Relaxed structures from a DFT study of Ir on Si's site at the Lomer edge dislocation in Si (Fd-3m)

They can include metastable forms and reference structures, such as a clean host or a free molecule. Learned potentials proposed many of the starting structures, and made any amorphous part.

The defect in the dipole's cell (IrSi559, charge -1), relaxed in r2SCAN:
560
Lattice="19.118 -19.3038 -1.9265 19.1181 19.3038 1.9234 0 0 15.3992" pbc="T T T"
Si 19.196 -17.25 -0.004
Si 21.214 -15.867 -0.003
Si 17.387 -15.843 -0.005
Si 15.891 -11.686 -0.002
Si 19.635 -11.732 0.005
Si 23.47 -11.732 0
Si 12.125 -11.567 -0.003
Si 25.447 -10.369 0
Si 14.047 -10.299 -0.002
Si 17.78 -10.322 -0.001
Si 21.555 -10.34 0.002
Si 8.271 -6.477 0
Si 12.111 -6.476 -0.001
Si 15.822 -6.312 0
Si 19.525 -6.196 -0.001
Si 23.391 -6.165 -0.001
Si 27.338 -6.044 0.004
Si 31.262 -6.018 -0.009
Si 10.191 -5.241 0
Si 6.488 -5.026 0
Si 13.894 -5.026 -0.001
Si 17.573 -4.817 -0.001
Si 21.388 -4.807 -0.001
Si 25.279 -4.74 -0.002
Si 33.315 -4.698 -0.031
Si 29.285 -4.579 -0.006
Si 9.002 -1.246 -0.001
Si 11.383 -1.246 -0.001
Si 5.41 -0.766 -0.001
Si 14.974 -0.765 -0.001
Si 1.538 -0.706 -0.003
Si 18.845 -0.709 -0.001
Si 22.718 -0.667 -0.002
Si 35.896 -0.659 -0.015
Si 26.66 -0.549 -0.008
Si 18.845 -18.592 1.923
Si 17.577 -14.492 1.922
Si 21.394 -14.498 1.922
Si 19.53 -13.109 1.922
Si 23.394 -13.137 1.922
Si 15.824 -12.998 1.924
Si 10.192 -9.02 1.924
Si 14.046 -9.015 1.924
Si 17.779 -8.986 1.924
Si 21.554 -8.948 1.923
Si 25.445 -8.936 1.926
Si 29.311 -8.918 1.922
Si 8.262 -7.753 1.925
Si 12.122 -7.752 1.924
Si 15.889 -7.626 1.924
Si 19.623 -7.563 1.923
Si 23.469 -7.565 1.924
Si 27.366 -7.485 1.927
Si 10.192 -3.994 1.924
Si 6.581 -3.724 1.924
Si 13.803 -3.723 1.924
Si 17.386 -3.46 1.923
Si 21.212 -3.435 1.923
Si 25.16 -3.34 1.922
Si 33.454 -3.33 1.913
Si 29.309 -3.111 1.914
Si 8.503 -2.48 1.924
Si 11.88 -2.48 1.925
Si 4.984 -2.1 1.924
Si 15.399 -2.099 1.923
Si 19.195 -2.053 1.923
Si 23.052 -2.02 1.923
Si 35.563 -2.01 1.914
Si 27.055 -1.894 1.92
Si 31.564 -1.882 1.886
Si 7.939 1.895 1.924
Si 12.448 1.896 1.924
Si 3.938 2.022 1.924
Si 16.449 2.023 1.924
Si 20.306 2.056 1.923
Si 24.103 2.097 1.923
Si 34.516 2.09 1.906
Si 27.626 2.471 1.916
Si 31.004 2.467 1.92
Si 10.194 3.113 1.924
Si 6.044 3.344 1.924
Si 14.343 3.345 1.924
Si 18.289 3.44 1.924
Si 22.117 3.461 1.924
Si 25.704 3.716 1.922
Si 32.923 3.717 1.918
Si 29.316 3.984 1.919
Si 8.258 7.487 1.925
Si 12.131 7.49 1.924
Si 16.034 7.577 1.924
Si 19.877 7.566 1.924
Si 23.614 7.618 1.921
Si 27.387 7.73 1.916
Si 10.193 8.933 1.924
Si 14.055 8.944 1.923
Si 17.953 8.963 1.924
Si 21.725 8.983 1.922
Si 25.463 8.998 1.92
Si 29.313 9.004 1.921
Si 23.678 12.99 1.924
Si 19.967 13.115 1.921
Si 16.092 13.165 1.911
Si 18.105 14.51 1.915
Si 21.926 14.486 1.922
Si 19.197 -17.25 3.849
Si 21.215 -15.867 3.848
Si 17.387 -15.843 3.85
Si 15.891 -11.686 3.85
Si 19.635 -11.732 3.84
Si 23.468 -11.735 3.846
Si 25.445 -10.372 3.847
Si 14.047 -10.3 3.849
Si 17.78 -10.323 3.848
Si 21.554 -10.341 3.843
Si 8.271 -6.477 3.849
Si 12.112 -6.475 3.849
Si 15.823 -6.312 3.848
Si 19.527 -6.195 3.848
Si 23.396 -6.163 3.848
Si 27.349 -6.031 3.848
Si 31.27 -6.025 3.847
Si 10.191 -5.241 3.849
Si 6.488 -5.026 3.849
Si 13.895 -5.025 3.849
Si 17.574 -4.817 3.848
Si 21.391 -4.806 3.848
Si 25.286 -4.736 3.848
Si 33.327 -4.724 3.847
Si 29.309 -4.562 3.848
Si 9.001 -1.246 3.849
Si 11.383 -1.245 3.849
Si 5.408 -0.766 3.849
Si 14.974 -0.765 3.848
Si 1.536 -0.709 3.849
Si 18.846 -0.709 3.849
Si 22.72 -0.667 3.848
Si 35.897 -0.665 3.846
Si 26.664 -0.547 3.848
Si 31.957 -0.547 3.847
Si 7.544 0.544 3.849
Si 12.84 0.545 3.849
Si 3.602 0.668 3.849
Si 16.782 0.669 3.848
Si 20.656 0.712 3.848
Si 24.529 0.764 3.849
Si 34.091 0.771 3.846
Si 28.122 1.242 3.847
Si 30.504 1.241 3.847
Si 10.195 4.575 3.849
Si 6.171 4.742 3.849
Si 14.217 4.744 3.849
Si 18.109 4.812 3.849
Si 21.926 4.818 3.85
Si 25.61 5.017 3.848
Si 33.016 5.014 3.847
Si 29.315 5.228 3.848
Si 8.232 6.038 3.849
Si 12.156 6.041 3.849
Si 16.108 6.174 3.849
Si 19.974 6.2 3.85
Si 23.683 6.307 3.848
Si 27.395 6.464 3.848
Si 31.234 6.464 3.847
Si 21.721 10.32 3.848
Si 25.46 10.281 3.848
Si 14.053 10.382 3.847
Si 17.946 10.361 3.845
Si 19.876 11.746 3.847
Si 23.616 11.673 3.848
Si 12.128 11.835 3.844
Si 16.028 11.757 3.841
Si 22.114 15.844 3.847
Si 18.284 15.875 3.845
Si 20.305 17.253 3.846
Si 12.125 -11.567 3.851
Si 18.848 -18.588 5.778
Si 17.605 -14.464 5.756
Si 21.401 -14.494 5.771
Si 19.547 -13.091 5.762
Si 23.399 -13.136 5.771
Si 15.828 -12.999 5.775
Si 10.193 -9.018 5.774
Si 14.048 -9.013 5.773
Si 17.781 -8.986 5.772
Si 21.551 -8.953 5.77
Si 25.445 -8.936 5.769
Si 29.31 -8.918 5.773
Si 8.261 -7.752 5.774
Si 12.124 -7.751 5.773
Si 15.891 -7.625 5.772
Si 19.624 -7.563 5.772
Si 23.467 -7.568 5.77
Si 27.367 -7.484 5.769
Si 10.192 -3.995 5.774
Si 6.581 -3.724 5.774
Si 13.803 -3.723 5.773
Si 17.386 -3.46 5.773
Si 21.212 -3.436 5.773
Si 25.16 -3.34 5.774
Si 33.454 -3.331 5.781
Si 29.309 -3.111 5.782
Si 8.503 -2.48 5.774
Si 11.88 -2.48 5.774
Si 4.984 -2.1 5.775
Si 15.399 -2.099 5.773
Si 19.195 -2.053 5.773
Si 23.052 -2.02 5.773
Si 35.562 -2.01 5.779
Si 27.055 -1.894 5.776
Si 31.563 -1.883 5.808
Si 7.939 1.895 5.774
Si 12.448 1.896 5.774
Si 3.938 2.022 5.774
Si 16.449 2.023 5.773
Si 20.307 2.056 5.773
Si 24.104 2.096 5.775
Si 34.517 2.09 5.785
Si 27.626 2.471 5.778
Si 31.004 2.467 5.774
Si 10.194 3.113 5.774
Si 6.045 3.343 5.774
Si 14.343 3.345 5.774
Si 18.289 3.44 5.774
Si 22.118 3.46 5.774
Si 25.705 3.716 5.775
Si 32.924 3.716 5.776
Si 29.317 3.984 5.776
Si 8.259 7.488 5.773
Si 12.131 7.491 5.774
Si 16.034 7.578 5.774
Si 19.873 7.571 5.774
Si 23.614 7.618 5.775
Si 27.387 7.73 5.78
Si 10.195 8.935 5.774
Si 14.056 8.947 5.774
Si 17.948 8.971 5.774
Si 21.724 8.984 5.774
Si 25.463 8.998 5.777
Si 29.313 9.004 5.774
Si 23.679 12.99 5.772
Si 19.97 13.114 5.773
Si 16.102 13.151 5.774
Si 18.107 14.507 5.773
Si 21.926 14.486 5.772
Si 19.218 -17.239 7.698
Si 21.229 -15.863 7.696
Si 17.435 -15.798 7.679
Si 15.894 -11.684 7.698
Si 19.635 -11.733 7.694
Si 23.471 -11.733 7.695
Si 12.128 -11.562 7.699
Si 25.447 -10.369 7.695
Si 14.05 -10.297 7.697
Si 17.783 -10.321 7.697
Si 21.554 -10.342 7.695
Si 8.271 -6.476 7.699
Si 12.112 -6.475 7.698
Si 15.823 -6.313 7.698
Si 19.526 -6.196 7.697
Si 23.391 -6.167 7.695
Si 27.339 -6.042 7.692
Si 31.262 -6.018 7.704
Si 10.191 -5.241 7.699
Si 6.488 -5.026 7.699
Si 13.895 -5.026 7.698
Si 17.573 -4.817 7.697
Si 21.388 -4.808 7.697
Si 25.279 -4.741 7.697
Si 33.315 -4.698 7.726
Si 29.286 -4.577 7.704
Si 9.002 -1.246 7.698
Si 11.384 -1.246 7.699
Si 5.411 -0.766 7.699
Si 14.974 -0.765 7.698
Si 1.539 -0.706 7.701
Si 18.845 -0.709 7.698
Si 22.718 -0.668 7.699
Si 35.897 -0.66 7.708
Si 26.661 -0.549 7.704
Si 7.546 0.544 7.699
Si 12.84 0.545 7.698
Si 3.605 0.669 7.7
Si 16.782 0.669 7.698
Si 20.655 0.711 7.698
Si 24.529 0.763 7.699
Si 34.095 0.779 7.733
Si 28.124 1.238 7.706
Si 30.505 1.239 7.701
Si 10.196 4.575 7.698
Si 6.175 4.743 7.697
Si 14.218 4.744 7.699
Si 18.111 4.811 7.698
Si 21.928 4.817 7.699
Si 25.614 5.011 7.705
Si 33.018 5.011 7.706
Si 29.328 5.208 7.716
Si 8.235 6.039 7.698
Si 12.157 6.041 7.698
Si 16.109 6.174 7.698
Si 19.976 6.199 7.697
Si 23.687 6.304 7.7
Si 27.407 6.45 7.706
Si 31.237 6.462 7.7
Si 21.72 10.322 7.698
Si 25.457 10.288 7.699
Si 14.053 10.382 7.701
Si 17.946 10.362 7.702
Si 19.875 11.747 7.7
Si 23.613 11.678 7.698
Si 12.127 11.835 7.703
Si 16.027 11.757 7.707
Si 22.114 15.843 7.698
Si 18.284 15.876 7.701
Si 20.306 17.253 7.699
Si 31.952 -0.553 7.788
Si 18.882 -18.585 9.624
Si 17.602 -14.467 9.623
Si 21.403 -14.492 9.622
Si 19.545 -13.094 9.622
Si 23.401 -13.133 9.622
Si 15.829 -12.997 9.623
Si 10.193 -9.017 9.624
Si 14.048 -9.014 9.623
Si 17.781 -8.986 9.623
Si 21.551 -8.953 9.622
Si 25.444 -8.937 9.621
Si 29.309 -8.921 9.622
Si 8.262 -7.751 9.624
Si 12.124 -7.751 9.623
Si 15.891 -7.625 9.623
Si 19.624 -7.563 9.622
Si 23.466 -7.568 9.621
Si 27.365 -7.486 9.621
Si 10.192 -3.995 9.624
Si 6.582 -3.724 9.624
Si 13.803 -3.724 9.623
Si 17.382 -3.461 9.622
Si 21.204 -3.437 9.622
Si 25.142 -3.345 9.622
Si 29.273 -3.113 9.618
Si 8.504 -2.48 9.623
Si 11.881 -2.481 9.623
Si 4.987 -2.099 9.625
Si 15.397 -2.099 9.623
Si 19.19 -2.054 9.623
Si 23.042 -2.024 9.623
Si 35.561 -1.994 9.646
Si 27.034 -1.911 9.626
Si 7.945 1.896 9.623
Si 12.45 1.896 9.623
Si 3.95 2.025 9.623
Si 16.45 2.023 9.623
Si 20.308 2.055 9.623
Si 24.107 2.094 9.626
Si 34.604 2.145 9.623
Si 31.034 2.422 9.646
Si 27.639 2.452 9.646
Si 10.197 3.113 9.623
Si 6.052 3.345 9.623
Si 14.344 3.345 9.623
Si 18.291 3.439 9.623
Si 22.12 3.459 9.624
Si 25.717 3.704 9.628
Si 32.94 3.701 9.629
Si 29.344 3.951 9.644
Si 8.259 7.487 9.623
Si 12.131 7.49 9.623
Si 16.034 7.577 9.624
Si 19.877 7.567 9.623
Si 23.613 7.62 9.623
Si 27.385 7.735 9.624
Si 10.193 8.933 9.623
Si 14.055 8.944 9.625
Si 17.953 8.963 9.623
Si 21.724 8.984 9.623
Si 25.461 9.002 9.623
Si 29.313 9.005 9.623
Si 23.678 12.992 9.623
Si 19.967 13.116 9.625
Si 16.092 13.166 9.637
Si 18.105 14.51 9.631
Si 21.925 14.488 9.624
Si 33.424 -3.278 9.668
Si 31.471 -1.842 9.803
Si 19.218 -17.238 11.547
Si 21.23 -15.862 11.548
Si 15.894 -11.684 11.548
Si 23.471 -11.732 11.548
Si 12.128 -11.562 11.547
Si 25.447 -10.369 11.548
Si 14.05 -10.297 11.549
Si 17.783 -10.321 11.548
Si 21.555 -10.341 11.548
Si 8.271 -6.476 11.549
Si 12.112 -6.475 11.548
Si 15.822 -6.313 11.548
Si 19.525 -6.196 11.548
Si 23.389 -6.168 11.547
Si 27.337 -6.044 11.547
Si 31.258 -6.017 11.547
Si 10.191 -5.241 11.549
Si 6.489 -5.025 11.549
Si 13.895 -5.026 11.548
Si 17.572 -4.817 11.548
Si 21.386 -4.808 11.548
Si 25.276 -4.742 11.547
Si 33.331 -4.731 11.547
Si 29.273 -4.571 11.547
Si 9.005 -1.247 11.548
Si 11.386 -1.247 11.549
Si 5.422 -0.766 11.549
Si 14.973 -0.765 11.548
Si 1.564 -0.702 11.549
Si 18.843 -0.709 11.548
Si 22.712 -0.67 11.548
Si 26.647 -0.558 11.548
Si 35.933 -0.614 11.546
Si 7.553 0.545 11.549
Si 12.84 0.545 11.548
Si 3.621 0.671 11.549
Si 16.781 0.669 11.548
Si 20.653 0.71 11.548
Si 24.525 0.755 11.548
Si 34.16 0.863 11.543
Si 30.581 1.088 11.545
Si 28.162 1.185 11.547
Si 10.197 4.575 11.548
Si 6.176 4.743 11.548
Si 14.218 4.744 11.549
Si 18.111 4.811 11.548
Si 21.928 4.817 11.548
Si 25.612 5.013 11.547
Si 33.021 5.015 11.547
Si 29.325 5.225 11.547
Si 8.235 6.039 11.548
Si 12.157 6.04 11.548
Si 16.109 6.172 11.548
Si 19.976 6.198 11.548
Si 23.685 6.305 11.548
Si 27.4 6.457 11.547
Si 31.241 6.467 11.547
Si 21.721 10.321 11.548
Si 25.457 10.287 11.548
Si 14.052 10.381 11.549
Si 17.95 10.355 11.547
Si 16.033 11.745 11.55
Si 19.876 11.745 11.549
Si 23.614 11.677 11.548
Si 22.116 15.846 11.548
Si 17.432 -15.8 11.564
Si 19.635 -11.733 11.55
Ir 32.162 -0.518 11.551
Si 12.123 11.833 11.552
Si 18.28 15.887 11.553
Si 20.309 17.256 11.552
Si 31.462 -1.847 13.293
Si 33.42 -3.278 13.427
Si 35.559 -1.993 13.447
Si 31.034 2.421 13.447
Si 27.638 2.452 13.448
Si 18.847 -18.588 13.467
Si 17.604 -14.465 13.487
Si 21.402 -14.493 13.474
Si 19.547 -13.091 13.482
Si 23.4 -13.134 13.474
Si 15.827 -12.999 13.472
Si 10.193 -9.018 13.473
Si 14.048 -9.013 13.474
Si 17.78 -8.986 13.474
Si 21.55 -8.953 13.474
Si 25.445 -8.936 13.474
Si 29.309 -8.921 13.472
Si 8.262 -7.752 13.474
Si 12.124 -7.751 13.474
Si 15.89 -7.625 13.474
Si 19.623 -7.563 13.473
Si 23.466 -7.568 13.474
Si 27.366 -7.485 13.474
Si 10.192 -3.995 13.474
Si 6.582 -3.724 13.474
Si 13.802 -3.724 13.474
Si 17.382 -3.46 13.473
Si 21.203 -3.437 13.473
Si 25.141 -3.344 13.472
Si 29.268 -3.119 13.479
Si 8.504 -2.48 13.473
Si 11.881 -2.481 13.474
Si 4.987 -2.099 13.473
Si 15.397 -2.099 13.473
Si 19.189 -2.054 13.473
Si 23.042 -2.024 13.473
Si 27.033 -1.911 13.47
Si 7.945 1.896 13.474
Si 12.449 1.896 13.474
Si 3.95 2.025 13.474
Si 16.45 2.023 13.473
Si 20.308 2.055 13.473
Si 24.107 2.094 13.471
Si 34.599 2.142 13.466
Si 10.197 3.113 13.474
Si 6.052 3.345 13.474
Si 14.344 3.345 13.474
Si 18.291 3.439 13.473
Si 22.121 3.459 13.472
Si 25.717 3.705 13.467
Si 32.939 3.702 13.465
Si 29.342 3.951 13.45
Si 8.259 7.486 13.474
Si 12.13 7.489 13.473
Si 16.034 7.576 13.473
Si 19.876 7.567 13.473
Si 23.613 7.619 13.472
Si 27.384 7.735 13.471
Si 10.193 8.932 13.474
Si 14.055 8.943 13.473
Si 17.952 8.963 13.473
Si 21.724 8.984 13.472
Si 25.461 9.002 13.472
Si 29.313 9.005 13.472
Si 23.678 12.992 13.472
Si 16.103 13.148 13.473
Si 19.969 13.115 13.473
Si 18.107 14.507 13.473
Si 21.926 14.488 13.473
Si 31.95 -0.554 15.304
Si 7.546 0.545 15.398
Si 12.84 0.545 15.399
Si 3.605 0.669 15.398
Si 16.782 0.669 15.398
Si 20.655 0.711 15.398
Si 24.529 0.763 15.398
Si 34.093 0.778 15.358
Si 28.123 1.238 15.388
Si 30.504 1.239 15.392
Si 10.196 4.575 15.399
Si 6.174 4.743 15.399
Si 14.218 4.744 15.399
Si 18.111 4.811 15.398
Si 21.929 4.816 15.397
Si 25.614 5.011 15.391
Si 33.018 5.012 15.388
Si 29.328 5.208 15.378
Si 8.234 6.039 15.399
Si 12.157 6.04 15.399
Si 16.109 6.173 15.398
Si 19.976 6.198 15.398
Si 23.687 6.304 15.395
Si 27.406 6.45 15.388
Si 31.236 6.462 15.393
Si 21.721 10.321 15.397
Si 25.457 10.288 15.397
Si 14.052 10.381 15.397
Si 17.95 10.355 15.399
Si 16.033 11.745 15.397
Si 19.876 11.745 15.397
Si 23.614 11.677 15.397
Si 12.124 11.833 15.395
Si 22.115 15.845 15.397
Si 18.278 15.887 15.392
Si 20.308 17.256 15.393
